Computed values

Bi_Ga in beta-Ga2O3 (space group No. 12) (charge 0, on the Ga site with 6 O at 1.94 to 2.07 Å, atom: O with 2 Ga at 1.81 Å and 1 Bi at 2.22 Å, 2.2 Å from the defect) was studied in HSE06 ΔSCF on r2SCAN geometries (remark: such values missed their lab check), where its ΔEB(O 1s) relative to the same site in the perfect lattice equals -0.58 eV and its O 1s BE shift referenced to the mean over O sites in the pristine host equals -0.45 eV.
An O atom (of a hydroxyl; neighbours In at 2.08 Å (which has 5 O), In at 2.10 Å (6 O); H at 1.013 Å; 1.01 Å from the defect) at interstitial H (charge -1; as a hydroxyl; nearest metals In at 2.6 Å, In at 2.7 Å, In at 2.8 Å, In at 2.8 Å and Zn at 3.1 Å) in amorphous In-Ga-Zn oxide (In:Ga:Zn = 4:2:3) was studied in LAK ΔSCF on r2SCAN geometries (remark: a learned potential made the glass; it may ionize in a larger cell; metals trap two of the electrons, and in HSE06 such forms are almost never as stable as charge +1; includes a lasting rearrangement of the glass; without the cell's charged background, about 0.2 eV higher per unit of positive charge), where its O 1s core-level binding energy shift relative to the O average in the defect-free film equals 0.75 eV.
An O atom (neighbours Ga at 1.86 Å (which has 4 O), Ga at 1.91 Å (5 O), In at 2.14 Å (5 O); 2.58 Å from the defect) at interstitial H (charge -1; as H on metal; nearest metals In at 1.8 Å, Ga at 2.1 Å, In at 2.3 Å, Ga at 3.3 Å and In at 3.4 Å) in amorphous In-Ga-O with In:Ga = 1:1 was studied in LAK ΔSCF on r2SCAN geometries (remark: not checked against measurements; a learned potential made the glass; usually not the lowest form at this charge; without the cell's charged background, about 0.2 eV higher per unit of positive charge), where its O 1s core-level binding energy shift relative to the O average in the defect-free film equals -0.68 eV.
Within r2SCAN ΔSCF on HSE06 geometries, an O atom (bonded to 3 Al at 1.72 to 1.86 Å; 5.9 Å into the amorphous Al2O3 from the interface) in a stack of As-terminated GaAs(001) capped with Al2O3 (remark: atoms' shifts narrowly missed their lab check; one small model of the interface) is found to have an O 1s BE shift (reference: mean peak position inside the amorphous Al2O3 film) of -0.02 eV.
Within r2SCAN ΔSCF, the O atom (of those within 4 Å) whose 1s level changes most at an O vacancy (charge 0) in amorphous 4:1:1 indium-gallium-zinc oxide (remark: not checked against measurements; a learned potential made the glass; some sites may ionize in a larger cell; some sites aren't minima in HSE06; some sites include a lasting rearrangement of the glass) is found to have an average O 1s binding energy shift of 12 sites with respect to the O average in the defect-free film of 0.10 eV, an O 1s chemical shift with respect to the average O 1s binding energy in the defect-free film, lowest of 12 sites of -0.77 eV, a highest of 12 site-resolved oxygen 1s binding-energy shifts, with the oxygen mean in the defect-free film taken as zero of 0.82 eV and an O 1s XPS BE shift variability between sites (1 SD, n = 12) of 0.40 eV.
Within r2SCAN ΔSCF on r2SCAN+rVV10 geometries, a surface O atom (bonded to 2 La, and to Hf of the adsorbate; 0.2 Å below the adsorbate-free surface's top heavy atom; one of 2 alike) beside the adsorbed product of the step O-H* + O-Hf(NEtMe)3* → (O)2Hf(NEtMe)2* + HNEtMe (earlier: Hf(NEtMe)4 binds at O-H and loses NEtMe as HNEtMe) on hydroxylated hexagonal La2O3(0001), with 10.0 OH per nm² (coverage 0.83 per nm²) (remark: its lab check passed, but had no case like this; one of several forms of this termination; the surface is metastable, as it has a lower form; the substrate's O line converged slowly; the product may have lower forms; a little less sure, as it converged slowly) is found to have a ΔEB(O 1s) relative to the substrate line of 0.44 eV and a final-state component of the O 1s CLS (referenced to the substrate line) of 0.31 eV.
An O atom (bonded to C; one of 2 alike) of intact adsorbed CoCp(CO)2 on bare Rh(111) (coverage 1.01 per nm²) was studied in r2SCAN ΔSCF on r2SCAN+rVV10 geometries (remark: not checked against measurements; at best metastable, as a reacted form is lower), where its core-level O 1s binding-energy shift (relative to O bonded to C in gaseous CoCp(CO)2, after adding the adsorbate-free surface's work function) equals -2.76 eV, its initial-state part of the O 1s shift (relative to O bonded to C in gaseous CoCp(CO)2, after adding the adsorbate-free surface's work function) equals 0.00 eV and its final-state (screening) part of the O 1s shift (relative to O bonded to C in gaseous CoCp(CO)2, after adding the adsorbate-free surface's work function) equals -2.76 eV.
An O atom (bonded to 3 Al at 1.78 to 2.00 Å; 6.4 Å from the defect's centre; 5.0 Å into the amorphous Al2O3 from the interface at the Ga face (0001) of Al0.25Ga0.75N) at an O vacancy (charge 0; 3.2 Å into the amorphous Al2O3 from the interface at the N face (000-1) of Al0.25Ga0.75N) in a stack of Al2O3-covered Al0.25Ga0.75N(0001) was studied in PBEsol ΔSCF on HSE06 geometries (remark: atoms' shifts narrowly missed their lab check; one small model of the interface; the glass has partly ordered), where its O 1s core-level shift relative to the same atom in the defect-free structure equals 0.00 eV, its initial-state contribution to the O 1s core-level shift relative to the same atom without the defect equals 0.01 eV and its final-state contribution to the O 1s core-level shift relative to the same atom without the defect equals -0.01 eV.
An O atom (in C3H9HfO3; bonded to C and Hf, and to Hf of the surface; one of 2 alike) of the adsorbed product of the step O-H* + Hf(OMe)4 → O-Hf(OMe)3* + MeOH on surface-hydroxylated m-HfO2(-111) (2.3 OH_t and 2.3 OH_br per nm²) (coverage 0.76 per nm²) was studied in HSE06 ΔSCF on r2SCAN+rVV10 geometries (remark: not checked against measurements; the product may have lower forms), where its O 1s CLS vs. the central O of C–O–Hf in gaseous Hf(OMe)4 equals 0.07 eV.
Within PBEsol ΔSCF on r2SCAN+rVV10 geometries, an O atom (bonded to H and C, and to Zn of the surface; donating an H bond to O) of intact adsorbed MeOH on hydroxylated wurtzite ZnO(0001), with 5.6 bridging OH per nm² (coverage 0.92 per nm²) (remark: not checked against measurements; the slab has an unscreened polarization field; a bond of the surface opens) is found to have an O 1s core-level shift (CLS) with respect to O bonded to H and C in gas-phase MeOH of -3.15 eV.
An O atom (neighbours Ga at 1.86 Å (which has 4 O), Zn at 1.86 Å (4 O), In at 2.18 Å (6 O)) in amorphous In-Ga-Zn oxide (In:Ga:Zn = 3:1:2) (defect-free, quenched sample 6) was studied in r2SCAN ΔSCF (remark: not checked against measurements; a learned potential made the glass), where its O 1s core-level binding energy shift relative to the O average in the defect-free film equals 0.04 eV.
Within r2SCAN ΔSCF, C on O's site next to a vacancy of O in monoclinic ZrO2 (space group P21/c) (charge 0, on the O site with 3 Zr at 2.05 to 2.16 Å and the O site with 4 Zr at 2.15 to 2.27 Å, atom: O with 4 Zr at 2.05 to 2.31 Å, 4.1 Å from the defect) (remark: such values missed their lab check) is found to have a ΔEB(O 1s) relative to the same site in the perfect lattice of 0.36 eV, an O 1s BE shift referenced to the mean over O sites in the pristine host of 0.59 eV, an O 1s BE shift due to initial-state effects, relative to the same lattice site in the pristine bulk of 0.36 eV and a ΔEB(O 1s) due to final-state effects (vs. the same site in the pristine host) of 0.00 eV.
An O atom (neighbours Zn at 1.82 Å (which has 4 O), Zn at 1.89 Å (4 O), Zn at 1.91 Å (4 O); 2.63 Å from the defect) at an O vacancy (charge +2; the missing O was bonded to 1 Ga and 2 Zn; nearest metals Zn at 1.9 Å, Ga at 2.4 Å, Zn at 2.5 Å, Ga at 2.8 Å and Zn at 3.6 Å) in amorphous 1:3:6 indium-gallium-zinc oxide was studied in HSE06 ΔSCF on r2SCAN geometries (remark: not checked against measurements; a learned potential made the glass; without the cell's charged background, about 0.2 eV higher per unit of positive charge), where its O 1s core-level binding energy shift relative to the O average in the defect-free film equals -0.92 eV.
An O atom (of a hydroxyl; neighbours Zn at 2.01 Å (which has 4 O), Zn at 2.12 Å (4 O), In at 2.14 Å (5 O); H at 1.011 Å; 1.01 Å from the defect) at interstitial H (charge +1; as a hydroxyl; nearest metals Zn at 2.3 Å, Zn at 2.4 Å, Zn at 2.4 Å, In at 2.5 Å and Zn at 2.6 Å) in amorphous 1:1:4 indium-gallium-zinc oxide was studied in HSE06 ΔSCF on r2SCAN geometries (remark: a learned potential made the glass; includes a lasting rearrangement of the glass; without the cell's charged background, about 0.2 eV higher per unit of positive charge), where its O 1s core-level binding energy shift relative to the O average in the defect-free film equals 1.48 eV.
An O atom (of a hydroxyl; neighbours Zn at 2.03 Å (which has 4 O), Ga at 2.08 Å (5 O), In at 2.51 Å (5 O); H at 0.978 Å; 0.98 Å from the defect) at interstitial H (charge -1; as a hydroxyl; nearest metals Zn at 2.4 Å, Ga at 2.5 Å, Zn at 2.6 Å, In at 2.8 Å and In at 3.0 Å) in amorphous 5:1:6 indium-gallium-zinc oxide was studied in LAK ΔSCF on r2SCAN geometries (remark: a learned potential made the glass; it may ionize in a larger cell; metals trap two of the electrons, and in HSE06 such forms are almost never as stable as charge +1; without the cell's charged background, about 0.2 eV higher per unit of positive charge), where its O 1s core-level binding energy shift relative to the O average in the defect-free film equals 1.36 eV.
Within LAK ΔSCF on r2SCAN geometries, an O atom (bonded to 2 Hf at 2.08 to 2.18 Å and 2 W at 2.18 to 2.22 Å; 1.7 Å into the monoclinic HfO2(010) from the electrode's outer plane) in a stack of monoclinic HfO2(010) between W(110) electrodes (remark: atoms' shifts narrowly missed their lab check; one small model of the interface; the shift's zero is unsure by a few tenths of an eV) is found to have a core-level shift (CLS) of O 1s from its mean binding energy in (010)-oriented monoclinic HfO2 between 3 and 5.5 Å from the metal of 0.28 eV.
Within LAK ΔSCF on r2SCAN geometries, an O atom (neighbours Ga at 1.81 Å (which has 4 O), Zn at 1.96 Å (4 O), In at 2.00 Å (4 O); 2.56 Å from the defect) at an O vacancy (charge +2; the missing O was bonded to 2 In and 1 Zn; nearest metals In at 2.0 Å, In at 2.1 Å, Zn at 2.8 Å, Zn at 3.5 Å and Ga at 3.6 Å) in am-InGaZnO4 (remark: not checked against measurements; a learned potential made the glass; includes a lasting rearrangement of the glass; without the cell's charged background, about 0.2 eV higher per unit of positive charge) is found to have an O 1s core-level binding energy shift relative to the O average in the defect-free film of 0.33 eV.
An O atom (bonded to 1 Al at 1.82 Å and 2 Hf at 2.07 to 2.17 Å; 1.6 Å from the defect's centre; 1.3 Å into the amorphous HfO2 from the interface) at an O vacancy (charge +1; spin moment 1 μB; 1.7 Å into the amorphous HfO2 from the interface) in a stack of amorphous HfO2 on amorphous Al2O3 was studied in HSE06 ΔSCF (remark: atoms' shifts narrowly missed their lab check; one small model of the interface; the mean of any spin-split line; includes a wider rearrangement of the stack; the carrier is trapped on other atoms nearby), where its O 1s CLS vs. mean BE inside defect-free a-HfO2 equals 0.35 eV.
An O atom (bonded to C; one of 2 alike) of intact adsorbed Mo(CO)6 on uncovered, distorted (100) face of TaN in its cubic phase (coverage 0.65 per nm²) was studied in r2SCAN ΔSCF on r2SCAN+rVV10 geometries (remark: not checked against measurements; the thin slab distorts; the surface is metastable, as it has a lower form; the slab is probably too thin, so it may be 0.4 eV off; a charge-transfer final state, so the main line may lie higher), where its O 1s binding energy plus the adsorbate-free surface's work function, minus the 1s binding energy of O bonded to C in gaseous hexacarbonylmolybdenum equals -3.58 eV and its final-state (screening) part of the O 1s shift (relative to O bonded to C in gaseous hexacarbonylmolybdenum, after adding the adsorbate-free surface's work function) equals -2.22 eV.
An O atom (neighbours Ga at 1.88 Å (which has 4 O), Ga at 1.92 Å (5 O), Ga at 1.93 Å (4 O), Zn at 2.30 Å (5 O); 2.41 Å from the defect) at interstitial H (charge -1; as H on metal; nearest metals Ga at 1.7 Å, Zn at 1.7 Å, Ga at 2.5 Å, Zn at 2.7 Å and Ga at 3.0 Å) in amorphous 1:2:1 indium-gallium-zinc oxide was studied in HSE06 ΔSCF on r2SCAN geometries (remark: not checked against measurements; a learned potential made the glass; usually not the lowest form at this charge; includes a lasting rearrangement of the glass; without the cell's charged background, about 0.2 eV higher per unit of positive charge), where its O 1s core-level binding energy shift relative to the O average in the defect-free film equals 0.26 eV.
An O atom (neighbours Ga at 1.89 Å (which has 3 O), Zn at 1.98 Å (4 O), Zn at 2.07 Å (4 O), In at 2.27 Å (6 O); 2.43 Å from the defect) at an O vacancy (charge 0; the missing O was bonded to 2 Ga and 1 Zn; nearest metals Ga at 1.4 Å, Ga at 1.4 Å, Zn at 2.1 Å, In at 3.1 Å and Zn at 3.2 Å) in amorphous 1:1:2 indium-gallium-zinc oxide was studied in HSE06 ΔSCF on r2SCAN geometries (remark: not checked against measurements; a learned potential made the glass), where its O 1s core-level binding energy shift relative to the O average in the defect-free film equals 0.25 eV.
An O atom (of a hydroxyl; neighbours Ga at 1.93 Å (which has 5 O), In at 2.19 Å (6 O); H at 1.001 Å; 1.0 Å from the defect) at interstitial H (charge -1; as a hydroxyl; nearest metals Ga at 2.3 Å, In at 2.5 Å, In at 2.7 Å, In at 2.9 Å and Zn at 3.2 Å) in amorphous 2:2:1 indium-gallium-zinc oxide was studied in HSE06 ΔSCF on r2SCAN geometries (remark: a learned potential made the glass; metals trap two of the electrons, and in HSE06 such forms are almost never as stable as charge +1; without the cell's charged background, about 0.2 eV higher per unit of positive charge), where its O 1s core-level binding energy shift relative to the O average in the defect-free film equals 0.50 eV.
Within HSE06 ΔSCF on r2SCAN+rVV10 geometries, an O atom (in C6H15HfO3; bonded to C and Hf; one of 3 alike) of the adsorbed product of the step O-H* + Hf(OEt)4 → O-Hf(OEt)3* + EtOH on hydroxylated α-cristobalite SiO2(101) (single silanols, 4.9 OH/nm²) (coverage 0.61 per nm²) (remark: not checked against measurements; the product may have lower forms) is found to have a core-level O 1s binding-energy shift (relative to O bonded to C and Hf in gaseous Hf(OEt)4) of 0.05 eV.
Within r2SCAN ΔSCF on HSE06 geometries, an O atom (bonded to 3 Zr at 2.06 to 2.11 Å; 5.9 Å into the monoclinic ZrO2 from the interface) in a stack of m-phase ZrO2(001) on an amorphous SiO2 layer (remark: atoms' shifts narrowly missed their lab check; one small model of the interface) is found to have a shift in the oxygen 1s binding energy from its average in the interior of the monoclinic ZrO2 of -0.20 eV.
An O atom (bonded to 1 Si at 1.64 Å and 2 Al at 1.82 to 1.95 Å; bonded to the added Si; 3.9 Å into the amorphous Al2O3 from the electrode's outer plane) at Si on Al's site (2.9 Å into the amorphous Al2O3 from the electrode's outer plane) in a stack of amorphous Al2O3 capacitor with Mo(110) electrodes and 6.2 excess O atoms per nm² was studied in PBEsol ΔSCF on r2SCAN geometries (remark: atoms' shifts narrowly missed their lab check; one small model of the interface; the stack has a lower, rebuilt form; includes a wider rearrangement of the stack; the shift's zero is unsure by a few tenths of an eV), where its O 1s binding energy shift with respect to the average in defect-free amorphous Al2O3 at 3–5.5 Å from the metal equals 1.58 eV, its O 1s core-level shift in the initial-state approximation, referenced to the average over sites 3–5.5 Å from the metal in defect-free a-Al2O3 equals 1.36 eV and its O 1s core-level shift due to final-state effects, taking as reference the mean line 3 to 5.5 Å from the metal in the defect-free amorphous Al2O3 layer equals 0.22 eV.
An O atom (neighbours Zn at 1.90 Å (which has 4 O), Zn at 2.05 Å (4 O), In at 2.14 Å (6 O); 2.98 Å from the defect) at an O vacancy (charge +2; the missing O was bonded to 1 In, 1 Ga and 1 Zn; nearest metals Zn at 2.3 Å, Ga at 2.7 Å, In at 3.0 Å, In at 3.1 Å and Ga at 3.4 Å) in amorphous In-Ga-Zn oxide (In:Ga:Zn = 2:1:2) was studied in LAK ΔSCF on r2SCAN geometries (remark: not checked against measurements; a learned potential made the glass; without the cell's charged background, about 0.2 eV higher per unit of positive charge), where its O 1s core-level binding energy shift relative to the O average in the defect-free film equals -0.71 eV.
Within r2SCAN ΔSCF, an O atom (neighbours Ga at 1.81 Å (which has 4 O), In at 2.10 Å (5 O), In at 2.18 Å (5 O), In at 2.61 Å (6 O)) in amorphous In-Ga-Zn oxide (In:Ga:Zn = 3:2:1) (defect-free, quenched sample 1) (remark: not checked against measurements; a learned potential made the glass) is found to have an O 1s core-level binding energy shift relative to the O average in the defect-free film of 0.15 eV.
An O atom (bonded to 3 Si at 1.74 to 1.83 Å; 1.8 Å from the defect's centre; 6.1 Å into the amorphous SiO2 from the interface) at a Si dangling bond (backed by three O) (charge +1; 4.3 Å into the amorphous SiO2 from the interface) in a stack of Si(001) with an overlayer of SiO2 (model 4) was studied in PBEsol ΔSCF on HSE06 geometries (remark: atoms' shifts narrowly missed their lab check; one small model of the interface; a final state kept from drawing electrons into an empty level), where its O 1s core-level shift relative to the same atom in the defect-free structure equals 2.78 eV, its initial-state contribution to the O 1s core-level shift relative to the same atom without the defect equals 3.18 eV and its final-state contribution to the O 1s core-level shift relative to the same atom without the defect equals -0.40 eV.
Within HSE06 ΔSCF on r2SCAN geometries, an O atom (neighbours In at 2.04 Å (which has 5 O), In at 2.07 Å (5 O), In at 2.16 Å (5 O); 2.89 Å from the defect) at an O vacancy (charge 0; the missing O was bonded to 4 In; nearest metals In at 1.6 Å, In at 2.1 Å, In at 2.1 Å and In at 2.7 Å) in am-In2O3 (remark: not checked against measurements; a learned potential made the glass; it may ionize in a larger cell) is found to have an O 1s core-level binding energy shift relative to the O average in the defect-free film of 0.29 eV.
An O atom (bonded to C; one of 2 alike) of intact adsorbed CoCp(CO)2 on bare TiN(100) (coverage 0.86 per nm²) was studied in RPBE ΔSCF on r2SCAN+rVV10 geometries (remark: not checked against measurements; partly dissociated, with a bond stretched by over 18%), where its core-level O 1s binding-energy shift (relative to O bonded to C in gaseous CoCp(CO)2, after adding the adsorbate-free surface's work function) equals -4.05 eV.
Within HSE06 ΔSCF on r2SCAN+rVV10 geometries, an O atom (in OH; bonded to H, and to Si of the surface; accepting an H bond from O) of reacted H2O2 (split into 2 × OH (on Si)) on Si(100)-(2×1), with one F on each dimer atom (coverage 0.85 per nm²) (remark: not checked against measurements; other products may be lower) is found to have an O 1s CLS vs. gaseous H2O2 (O site bonded to H and O) of -1.62 eV.
Within r2SCAN ΔSCF on HSE06 geometries, an O atom (bonded to 1 H at 0.98 Å and 2 Al at 1.77 to 1.92 Å; bonded to the added H; 2.6 Å into the amorphous Al2O3 from the interface) at interstitial H (charge +1; 1.6 Å into the amorphous Al2O3 from the interface) in a stack of amorphous ZrO2/amorphous Al2O3 heterostructure (remark: atoms' shifts narrowly missed their lab check; one small model of the interface) is found to have an O 1s core-level shift relative to the same atom in the defect-free structure of 2.36 eV.